Computed values

AgCd2GaSe4 in I-42m, (100) slab, 12.0 Å film; DFT-PBEsol; electron affinity 5.0 eV